Compound; Case; Method; Remark; Log10 of the rate of crossing the barrier in s⁻¹ (from the gas at 1 Torr, per free site, 25 °C); Log10 of the rate of crossing the barrier in s⁻¹ (from the gas at 1 Torr, per free site, 250 °C); Log10 of the rate of crossing the barrier in s⁻¹ (from the gas at 1 Torr, per free site, 600 °C); Log10 of the rate constant of crossing the barrier in s⁻¹ (from the adsorbed state, 25 °C)
Si(110), with one H on each top Si atom; etch step (*Si)(*SiH)2SiH + CF2(g) → (*Si)(*SiH)SiH-CF2-*SiH (CF2 inserting into the Si-Si chain bond), 1.25 nm² cell; transition-state theory on r²SCAN+rVV10; this method missed its lab check on barriers; -3.2; -1.3; -0.2; 5.0